Relaxed structures from a DFT study of Hf on Al's site near the interface of amorphous HfO2 on amorphous Al2O3

They can include metastable forms and reference structures, such as a clean host or a free molecule. Learned potentials proposed many of the starting structures, and made any amorphous part.

A periodic cell (Al51Hf41O158, charge +1), relaxed in HSE06:
250
Lattice="11 0 0 0 11 0 0 0 23.3476" pbc="T T T"
Al 3.319 7.162 0.028
O 0.771 4.516 0.158
Hf 0.056 6.552 0.25
Hf 1.209 9.51 0.334
Hf 4.713 2.288 0.446
O 2.429 0.178 0.525
O 9.691 3.066 0.514
O 3.766 5.458 0.539
O 7.143 7.27 0.584
Hf 8.185 1.839 0.803
Hf 4.529 9.989 0.973
Hf 8.077 8.94 1.077
O 1.75 7.617 1.167
O 10.06 8.227 1.15
O 4.43 7.824 1.338
O 8.599 10.984 1.471
O 7.468 4.997 1.582
O 1.015 1.95 1.686
O 6.329 9.819 1.8
Hf 5.359 5.813 1.858
O 4.414 1.143 2.011
O 5.067 3.751 1.964
O 10.187 5.634 2.009
Hf 0.081 3.775 2.156
O 0.879 9.885 2.335
O 7.073 1.764 2.628
O 3.428 9.932 2.632
Hf 2.362 0.727 2.753
O 1.637 4.425 3.065
Hf 2.9 8 3.067
Hf 10.663 8.379 3.138
O 8.455 9.044 3.157
Hf 8.439 5.278 3.316
O 3.907 6.282 3.334
Hf 7.405 10.891 3.351
O 9.54 3.491 3.524
O 6.599 6.478 3.486
Hf 5.298 2.634 3.673
O 1.171 7.226 3.711
O 3.497 1.815 4.149
O 9.423 6.982 4.168
O 7.094 3.983 4.33
O 1.267 0.877 4.439
O 8.96 0.579 4.494
O 4.514 4.228 4.619
Hf 2.618 5.157 4.607
Hf 7.468 7.949 4.726
O 6.371 9.778 4.728
O 3.24 8.559 4.94
Hf 8.384 2.528 5.045
O 10.769 9.187 4.971
O 6.446 1.602 5.192
Hf 10.77 0.134 5.471
O 1.913 3.522 5.581
Hf 5.71 5.578 5.62
O 7.742 6.068 5.728
O 5.771 7.61 5.867
O 1.336 6.062 6.041
Hf 10.55 7.204 6.047
Hf 4.651 9.305 6.018
O 4.175 0.289 6.139
Hf 2.625 1.642 6.097
O 10.066 5.104 6.1
O 10.293 2.103 6.181
O 8.579 8.64 6.204
O 3.814 5.895 6.451
O 1.411 0.05 6.825
O 8.128 3.193 6.909
O 4.329 2.83 7.029
Hf 0.641 4.152 7
Hf 5.654 1.276 7.211
O 0.927 8.232 7.295
Hf 8.425 5.14 7.428
O 9.903 10.664 7.404
O 7.732 0.865 7.543
O 6.269 5 7.488
Hf 7.916 9.88 7.546
Hf 2.553 6.979 7.633
O 5.88 10.155 7.699
O 9.596 6.955 7.808
O 3.696 8.718 7.824
O 1.586 2.444 7.862
Hf 9.445 1.823 8.074
Hf 0.635 9.959 8.344
O 10.083 3.843 8.402
O 1.502 5.357 8.394
Hf 4.882 4.047 8.617
O 3.867 0.838 8.757
O 5.987 2.388 8.975
O 4.133 5.896 9.312
O 8.36 9.297 9.341
O 10.998 0.823 9.402
Hf 4.264 9.943 9.416
O 8.373 5.524 9.466
Hf 2.182 1.657 9.638
O 3.171 3.51 9.695
O 2.11 10.361 9.743
Hf 9.386 7.406 9.793
O 2.269 7.327 9.926
O 10.988 8.704 9.876
O 8.948 2.236 10.012
O 5.75 8.465 9.995
Hf 2.214 5.239 10.261
Hf 9.579 4.157 10.431
O 5.777 10.966 10.485
O 0.715 3.924 10.661
Hf 5.465 1.923 10.915
O 5.573 3.997 10.869
Hf 4.499 7.165 10.869
O 10.458 6.177 10.973
Hf 7.197 9.618 11.037
O 3.625 8.983 11.24
Hf 10.149 0.898 11.315
Hf 1.52 8.922 11.316
O 3.584 1.546 11.352
O 8.274 7.871 11.41
O 8.228 0.264 11.749
O 1.148 1.561 11.676
O 8.213 4.56 11.917
O 3.156 5.926 12.01
Al 6.478 4.804 12.095
O 6.074 6.529 12.065
O 10.947 10.119 12.052
O 9.989 2.786 12.261
Al 0.683 3.299 12.303
O 6.401 1.994 12.719
Al 10.651 6.506 12.708
Al 2.589 1.292 12.821
O 1.123 7.482 12.807
Al 7.442 7.386 12.956
O 6.814 9.117 12.982
O 0.067 4.86 13.201
O 2.082 10.433 13.172
Al 8.025 1.149 13.351
O 2.056 3.117 13.392
Al 2.741 6.586 13.623
O 9.038 6.637 13.574
O 9.788 0.632 13.689
O 4.066 0.749 13.794
Al 0.309 10.58 13.83
Hf 8.86 4.396 13.853
O 6.732 4.602 13.858
O 3.491 8.17 14.003
Al 5.561 1.512 14.245
Al 3.492 10.004 14.27
O 8.516 2.545 14.434
O 6.914 0.369 14.537
O 4.4 5.848 14.475
Al 6.777 9.602 14.696
O 0.889 1.163 14.815
Al 1.432 4.064 14.81
O 6.702 7.38 14.76
Al 10.206 1.931 14.941
O 1.929 5.787 15.043
Al 4.847 7.527 15.028
Al 5.482 4.633 15.103
O 10.831 9.592 15.216
O 10.668 3.747 15.331
O 5.095 9.476 15.286
O 5.244 2.855 15.366
O 8.221 9.154 15.628
O 8.458 5.232 15.838
O 2.937 10.677 15.815
Al 8.217 7.29 15.866
O 2.303 3.121 16.032
Al 2.16 1.258 16.069
O 9.995 7.069 16.249
O 9.716 1.125 16.404
Al 9.307 10.352 16.395
Al 10.229 5.224 16.528
Al 0.08 8.436 16.522
O 4.279 7.311 16.696
Al 2.317 6.233 16.806
O 5.877 4.891 16.875
Al 4.316 10.275 16.977
O 5.241 0.737 17.146
Al 5.519 2.402 17.12
O 1.634 7.879 17.168
O 7.269 2.836 17.344
Al 7.633 4.654 17.347
O 0.766 5.439 17.334
O 7.366 7.156 17.479
Al 8.517 1.625 17.576
O 7.995 10.956 17.61
O 10.359 9.66 17.653
O 2.495 1.494 17.764
Al 2.559 3.331 17.806
Al 5.619 7.608 17.804
O 3.21 5.124 17.876
O 9.62 4.371 17.978
O 5.546 9.338 17.994
O 2.986 10.035 18.235
O 4.433 3.136 18.398
Al 4.915 4.96 18.446
Al 2.131 8.626 18.701
Al 6.893 10.209 18.719
O 1.192 3.506 18.967
Al 0.195 5.002 19.05
O 9.131 2.045 19.137
O 7.63 5.11 19.075
O 5.326 6.568 19.166
Al 2.706 0.474 19.275
Al 8.02 6.957 19.269
Al 10.714 10.355 19.253
O 9.739 6.864 19.512
O 7.665 8.836 19.517
O 0.88 0.606 19.586
Al 8.836 3.832 19.605
O 0.694 8.963 19.683
O 1.141 6.238 19.953
O 3.076 7.905 19.962
O 6.707 0.421 20.077
Al 1.03 2.278 20.223
O 2.782 1.979 20.286
O 5.363 4.427 20.259
Al 3.995 3.207 20.404
O 9.456 10.775 20.386
Al 8.269 1.272 20.531
Al 0.017 7.531 20.46
O 10.29 4.211 20.559
O 3.802 10.634 20.555
Al 2.708 6.305 20.794
O 7.851 3.035 20.868
Al 5.731 6.082 20.978
O 7.275 6.964 20.996
O 3.003 4.53 21.132
Al 7.264 8.696 21.228
Al 4.001 8.879 21.153
Al 5.303 0.301 21.264
O 5.09 2.243 21.429
O 5.686 9.371 21.541
Al 6.402 3.486 21.65
O 4.342 6.964 21.724
O 0.511 2.413 21.925
Al 9.552 10.63 22.133
O 0.075 8.068 22.165
O 8.484 1.01 22.306
Al 10.398 3.869 22.365
O 6.402 5.094 22.403
O 1.954 6.35 22.433
O 8.404 9.311 22.433
O 9.455 5.53 22.726
O 3.14 8.97 22.787
Al 2.524 4.573 22.909
O 0.083 10.945 22.884
O 5.192 0.396 23.039
O 2.852 2.814 23.239
Al 1.378 1.576 23.299
O 6.638 2.731 23.308
Al 7.785 5.733 23.319

A periodic cell (Al51Hf41O158, net moment 1 μB), relaxed in HSE06:
250
Lattice="11 0 0 0 11 0 0 0 23.3476" pbc="T T T"
Al 3.3 7.17 0.014
O 0.757 4.529 0.155
Hf 0.039 6.562 0.249
Hf 1.19 9.52 0.327
Hf 4.699 2.313 0.441
O 2.413 0.19 0.515
O 9.678 3.078 0.512
O 3.749 5.465 0.526
O 7.122 7.27 0.605
Hf 8.168 1.852 0.8
Hf 4.516 10.001 0.959
Hf 8.057 8.95 1.081
O 1.734 7.621 1.159
O 10.036 8.229 1.151
O 4.415 7.832 1.324
O 8.583 10.992 1.469
O 7.462 4.994 1.582
O 1.006 1.96 1.683
Hf 5.348 5.829 1.85
O 6.31 9.831 1.803
O 4.394 1.161 2.002
O 5.058 3.767 1.962
O 10.176 5.639 2.006
Hf 0.074 3.785 2.154
O 0.863 9.89 2.328
O 7.052 1.769 2.61
O 3.413 9.94 2.616
Hf 2.359 0.74 2.747
O 1.625 4.432 3.072
Hf 2.888 8.005 3.056
Hf 10.651 8.386 3.136
O 8.442 9.052 3.158
Hf 8.429 5.276 3.319
O 3.891 6.284 3.314
Hf 7.393 10.904 3.362
O 9.536 3.493 3.522
O 6.591 6.475 3.486
Hf 5.3 2.642 3.668
O 1.16 7.237 3.705
O 3.5 1.825 4.145
O 9.416 6.981 4.162
O 7.091 3.975 4.331
O 1.275 0.877 4.437
O 8.968 0.582 4.478
O 4.519 4.238 4.617
Hf 2.623 5.158 4.612
Hf 7.467 7.942 4.725
O 6.371 9.767 4.728
O 3.247 8.561 4.922
Hf 8.389 2.524 5.049
O 10.761 9.189 4.966
O 6.458 1.578 5.161
Hf 10.777 0.135 5.471
O 1.926 3.517 5.579
Hf 5.717 5.569 5.64
O 7.749 6.055 5.727
O 5.777 7.602 5.87
O 1.334 6.059 6.036
Hf 10.543 7.197 6.049
Hf 4.653 9.295 6.016
O 4.188 0.28 6.113
Hf 2.638 1.636 6.101
O 10.07 5.098 6.101
O 10.297 2.101 6.173
O 8.586 8.621 6.203
O 3.815 5.905 6.444
O 1.42 0.04 6.816
O 8.124 3.187 6.908
O 4.36 2.828 7.027
Hf 0.648 4.137 7.001
Hf 5.659 1.255 7.211
O 0.926 8.227 7.284
Hf 8.443 5.128 7.446
O 9.912 10.653 7.39
O 7.738 0.849 7.513
O 6.283 5.007 7.507
Hf 7.93 9.864 7.547
Hf 2.544 6.975 7.637
O 5.891 10.134 7.688
O 9.605 6.944 7.814
O 3.7 8.706 7.815
O 1.608 2.434 7.851
Hf 9.447 1.813 8.077
Hf 0.645 9.956 8.348
O 10.094 3.824 8.396
O 1.533 5.327 8.384
Hf 4.916 4.03 8.645
O 3.875 0.804 8.709
O 6.006 2.356 8.971
O 4.165 5.877 9.334
O 8.394 9.294 9.335
O 0.006 0.81 9.379
Hf 4.28 9.917 9.415
O 8.408 5.499 9.481
Hf 2.216 1.648 9.63
O 3.204 3.501 9.695
O 2.131 10.342 9.739
Hf 9.422 7.369 9.818
O 2.254 7.303 9.891
O 0.006 8.696 9.873
O 8.93 2.213 9.993
O 5.776 8.447 9.981
Hf 2.227 5.233 10.265
Hf 9.607 4.113 10.473
O 5.798 10.949 10.458
O 0.76 3.869 10.624
Hf 5.532 1.906 10.921
O 5.659 3.981 10.867
Hf 4.566 7.126 10.885
O 10.518 6.149 10.994
Hf 7.223 9.609 11.027
O 3.647 8.938 11.223
Hf 10.176 0.851 11.304
O 3.646 1.524 11.317
Hf 1.542 8.886 11.315
O 8.281 7.865 11.38
O 1.216 1.493 11.621
O 8.239 0.258 11.737
O 8.317 4.57 11.968
O 3.192 5.921 12.002
Al 6.577 4.761 12.128
O 6.129 6.494 12.066
O 10.983 10.083 12.056
O 10.067 2.706 12.189
Al 0.755 3.221 12.265
O 6.444 2.006 12.721
Al 2.649 1.248 12.789
Al 10.711 6.439 12.757
O 1.167 7.456 12.811
Al 7.484 7.377 12.95
O 6.834 9.106 12.968
O 0.243 4.782 13.175
O 2.12 10.41 13.175
Al 8.064 1.159 13.352
O 2.112 3.016 13.377
O 9.072 6.675 13.534
Al 2.772 6.574 13.622
O 9.806 0.588 13.67
O 4.138 0.706 13.742
Al 0.333 10.549 13.841
O 6.748 4.59 13.892
Hf 8.943 4.458 14.008
O 3.527 8.165 13.999
Al 5.599 1.512 14.229
Al 3.534 10 14.274
O 8.559 2.525 14.426
O 6.934 0.36 14.526
O 4.423 5.84 14.482
Al 1.4 4.054 14.745
Al 6.78 9.593 14.685
O 0.89 1.095 14.824
O 6.706 7.403 14.764
Al 10.217 1.882 14.933
O 1.957 5.774 15.028
Al 4.862 7.517 15.039
Al 5.494 4.612 15.112
O 10.831 9.56 15.214
O 10.704 3.598 15.323
O 5.109 9.48 15.311
O 5.253 2.815 15.391
O 8.192 9.171 15.663
O 2.995 10.732 15.805
O 8.343 5.301 15.912
Al 8.16 7.316 15.938
O 2.307 3.13 15.999
Al 2.152 1.28 16.053
O 9.709 1.103 16.41
Al 10.2 5.299 16.438
O 9.902 7.146 16.38
Al 9.276 10.356 16.422
Al 0.053 8.45 16.547
O 4.247 7.305 16.695
Al 2.301 6.239 16.78
O 5.835 4.866 16.906
Al 4.304 10.302 17.004
Al 5.516 2.403 17.157
O 1.615 7.886 17.17
O 5.276 0.727 17.297
O 0.741 5.456 17.287
O 7.263 2.847 17.381
Al 7.599 4.669 17.391
O 7.283 7.197 17.526
Al 8.528 1.644 17.577
O 7.979 10.981 17.635
O 10.356 9.693 17.666
O 2.481 1.511 17.754
Al 2.53 3.347 17.773
Al 5.549 7.619 17.836
O 3.172 5.13 17.873
O 9.612 4.417 17.964
O 5.476 9.339 18.037
O 2.938 10.057 18.227
O 4.399 3.143 18.417
Al 4.867 4.963 18.45
Al 2.099 8.641 18.698
Al 6.819 10.267 18.705
O 1.175 3.517 18.945
Al 0.181 5.01 18.99
O 9.138 2.067 19.143
O 7.621 5.144 19.106
O 5.253 6.564 19.183
Al 2.676 0.497 19.269
Al 7.981 7.01 19.281
Al 10.695 10.377 19.262
O 7.607 8.896 19.521
O 0.854 0.633 19.583
Al 8.836 3.86 19.601
O 9.684 6.941 19.555
O 0.679 8.989 19.699
O 1.107 6.258 19.925
O 3.049 7.926 19.961
O 6.683 0.452 20.098
Al 1 2.306 20.215
O 2.751 1.991 20.296
O 5.35 4.43 20.266
Al 3.971 3.214 20.392
O 9.44 10.794 20.396
Al 8.258 1.291 20.528
Al 10.996 7.555 20.466
O 3.782 10.652 20.548
O 10.292 4.227 20.552
Al 2.676 6.318 20.773
O 7.844 3.056 20.865
Al 5.702 6.094 20.978
O 7.222 7.008 20.996
O 2.979 4.546 21.115
Al 7.226 8.74 21.225
Al 3.974 8.899 21.15
Al 5.276 0.327 21.268
O 5.063 2.262 21.434
Al 6.386 3.504 21.637
O 5.648 9.397 21.575
O 4.314 6.98 21.723
O 0.491 2.426 21.925
Al 9.528 10.644 22.14
O 0.068 8.091 22.176
O 8.466 1.027 22.307
Al 10.382 3.882 22.359
O 6.389 5.112 22.401
O 1.93 6.359 22.417
O 8.376 9.327 22.439
O 9.438 5.543 22.723
O 3.113 8.983 22.783
Al 2.506 4.585 22.893
O 0.062 10.959 22.889
O 5.176 0.422 23.044
O 2.834 2.829 23.233
Al 1.363 1.587 23.293
O 6.625 2.749 23.3
Al 7.77 5.74 23.324

A periodic cell (Al51Hf41O158, charge -1), relaxed in HSE06:
250
Lattice="11 0 0 0 11 0 0 0 23.3476" pbc="T T T"
Al 1.405 1.525 0.013
Al 3.347 7.139 0.03
O 0.773 4.525 0.136
Hf 0.034 6.564 0.175
Hf 4.743 2.228 0.447
O 9.736 3.071 0.546
Hf 1.462 9.455 0.493
O 3.725 5.439 0.576
O 2.593 0.219 0.713
Hf 8.262 1.83 0.837
Hf 8.139 9.03 1.049
Hf 4.399 9.943 1.108
O 1.728 7.477 1.153
O 10.093 8.23 1.161
O 4.494 7.769 1.341
O 7.366 5.419 1.495
O 8.682 10.991 1.493
O 1.044 1.949 1.737
O 6.375 9.8 1.821
O 5.127 3.751 1.916
O 10.149 5.634 1.988
Hf 5.157 5.787 2.048
O 4.524 1.265 2.133
Hf 0.101 3.784 2.143
O 1.051 9.72 2.523
O 7.175 1.797 2.687
Hf 2.499 0.784 2.876
Hf 2.78 8.23 2.954
O 1.652 4.435 3.054
O 3.704 10.112 3.054
Hf 8.417 5.324 3.212
Hf 10.655 8.293 3.154
O 8.448 9.034 3.169
Hf 7.375 10.873 3.343
O 3.778 6.448 3.386
O 9.53 3.519 3.474
O 6.532 6.5 3.577
Hf 5.315 2.708 3.678
O 1.132 7.13 3.723
O 3.496 1.973 4.222
O 9.339 6.954 4.186
O 7.125 4.028 4.267
O 8.944 0.579 4.508
O 1.284 0.919 4.489
O 4.523 4.396 4.487
Hf 2.486 5.375 4.56
Hf 7.406 7.977 4.744
O 6.379 9.838 4.786
Hf 8.378 2.551 4.988
O 3.051 8.556 5.038
O 10.725 9.173 4.976
O 6.41 1.685 5.224
Hf 10.759 0.134 5.461
O 1.893 3.649 5.602
Hf 5.618 5.666 5.663
O 7.64 6.17 5.857
O 5.674 7.697 5.868
Hf 4.51 9.37 5.939
O 4.111 0.366 6.148
Hf 2.577 1.752 6.129
O 9.989 5.13 6.104
O 1.228 6.145 6.08
Hf 10.438 7.255 6.074
O 10.267 2.12 6.162
O 8.553 8.652 6.225
O 3.725 5.958 6.447
O 1.364 0.107 6.866
O 8.1 3.206 6.88
Hf 0.596 4.227 6.995
O 4.293 2.889 7.058
Hf 5.611 1.317 7.211
O 0.821 8.292 7.322
Hf 8.35 5.148 7.435
O 9.845 10.701 7.393
O 6.191 4.99 7.515
Hf 7.833 9.913 7.524
O 7.678 0.895 7.568
Hf 2.471 7.07 7.591
O 5.805 10.208 7.712
O 9.54 6.955 7.838
O 3.625 8.784 7.811
O 1.53 2.513 7.88
Hf 9.402 1.854 8.043
O 10.043 3.867 8.401
O 1.467 5.424 8.401
Hf 0.571 10.017 8.357
Hf 4.86 4.036 8.688
O 3.777 0.869 8.754
O 5.928 2.363 9.037
O 8.303 9.326 9.32
O 10.955 0.857 9.413
O 4.124 5.891 9.374
Hf 4.208 9.982 9.396
O 8.32 5.535 9.477
Hf 2.13 1.693 9.646
O 3.117 3.533 9.723
Hf 9.35 7.438 9.788
O 2.056 10.386 9.767
O 2.263 7.374 9.932
O 10.943 8.727 9.888
O 8.92 2.26 10.011
O 5.704 8.486 9.985
Hf 2.184 5.276 10.25
Hf 9.554 4.181 10.409
O 5.715 10.975 10.501
O 0.687 3.948 10.666
O 5.536 3.973 10.925
Hf 4.45 7.207 10.877
Hf 5.441 1.909 11.027
O 10.431 6.207 10.958
Hf 7.149 9.637 11.021
Hf 10.092 0.929 11.324
Hf 1.486 8.954 11.316
O 3.592 9.026 11.259
O 3.542 1.553 11.382
O 8.231 7.89 11.395
O 1.095 1.581 11.698
O 8.17 0.294 11.752
O 8.179 4.571 11.888
O 3.117 5.939 12.02
O 10.886 10.13 12.041
Al 6.454 4.838 12.088
O 6.036 6.553 12.058
O 9.946 2.82 12.273
Al 0.643 3.332 12.309
Al 10.611 6.537 12.694
Al 2.538 1.299 12.841
O 6.305 1.903 12.849
O 1.089 7.494 12.818
Al 7.415 7.394 12.939
O 6.789 9.119 12.967
O 2.03 10.406 13.135
O 10.987 4.888 13.177
Al 7.953 1.147 13.384
O 2.02 3.131 13.392
Al 2.707 6.576 13.629
O 9.004 6.661 13.563
O 9.765 0.646 13.674
Hf 8.864 4.38 13.799
O 6.748 4.66 13.834
Al 0.268 10.571 13.811
O 3.966 0.732 13.864
O 3.455 8.153 14.012
Al 3.42 9.967 14.245
O 8.498 2.552 14.443
Al 5.484 1.357 14.505
O 4.387 5.874 14.492
O 6.96 0.298 14.592
Al 6.798 9.54 14.696
O 0.889 1.131 14.81
O 6.699 7.399 14.756
Al 10.189 1.913 14.94
Al 1.459 3.997 14.854
O 1.919 5.732 15.041
Al 4.838 7.542 15.036
Al 5.504 4.672 15.07
O 5.093 9.456 15.246
O 10.826 9.568 15.197
O 5.227 2.942 15.294
O 10.691 3.704 15.306
O 8.251 9.113 15.624
O 8.472 5.222 15.807
Al 8.245 7.256 15.849
O 2.85 10.521 15.819
O 2.324 3.035 16.041
Al 2.192 1.163 16.056
O 10.035 7.034 16.214
O 9.684 1.079 16.387
Al 9.307 10.309 16.41
O 5.147 0.794 16.541
Al 10.227 5.178 16.497
Al 0.109 8.411 16.497
O 4.36 7.392 16.724
O 5.935 4.882 16.839
Al 2.27 6.157 16.808
Al 4.365 10.219 16.89
Al 5.501 2.422 17
O 1.662 7.827 17.142
O 7.252 2.741 17.293
Al 7.68 4.543 17.298
O 0.755 5.363 17.316
O 7.427 7.206 17.487
Al 8.51 1.558 17.592
O 10.406 9.636 17.642
O 8.026 10.879 17.686
O 2.564 1.402 17.751
Al 2.613 3.245 17.808
O 3.244 5.078 17.818
Al 5.694 7.661 17.825
O 9.601 4.245 17.889
O 5.674 9.425 18.009
O 3.103 9.984 18.225
O 4.471 3.073 18.299
Al 4.955 4.934 18.393
Al 2.216 8.577 18.664
O 1.223 3.445 18.947
Al 7.069 10.075 18.911
Al 0.207 4.956 19.038
O 7.653 5.041 19
O 9.144 2.013 19.126
O 5.371 6.548 19.124
Al 8.095 6.888 19.241
Al 2.788 0.414 19.288
O 9.841 6.676 19.341
Al 10.795 10.31 19.252
O 0.975 0.547 19.597
Al 8.853 3.791 19.576
O 0.751 8.886 19.627
O 7.84 8.724 19.692
O 1.229 6.173 19.882
O 3.15 7.86 19.925
O 6.802 0.395 20.141
Al 1.096 2.237 20.236
O 5.36 4.378 20.162
O 2.854 1.953 20.25
Al 0.049 7.427 20.348
O 9.591 10.806 20.399
Al 4.037 3.184 20.46
O 10.311 4.175 20.52
O 3.887 10.594 20.55
Al 8.361 1.251 20.568
Al 2.761 6.275 20.785
O 7.883 3.013 20.859
Al 5.755 6.006 20.905
O 7.366 6.769 20.919
Al 4.097 8.81 21.135
O 3.033 4.493 21.151
Al 5.392 0.181 21.32
O 5.798 9.29 21.445
O 5.137 2.219 21.465
Al 7.389 8.467 21.514
Al 6.46 3.418 21.691
O 4.396 6.899 21.692
O 0.564 2.415 21.926
O 10.896 7.881 22.023
Al 9.779 10.704 22.158
O 8.707 1.099 22.325
Al 10.405 3.849 22.356
O 6.361 5.032 22.352
O 1.984 6.352 22.388
O 8.544 9.502 22.448
O 9.421 5.442 22.7
O 3.195 8.914 22.707
Al 2.523 4.554 22.917
O 0.323 10.991 22.94
O 5.18 0.318 23.077
Al 7.732 5.85 23.131
O 6.697 2.677 23.341
O 2.881 2.793 23.253
O 7.314 7.571 23.277
